rhombohedral perovskite LaGaO3, (10-14) face | r²SCAN | ionization energy: 6.4 eV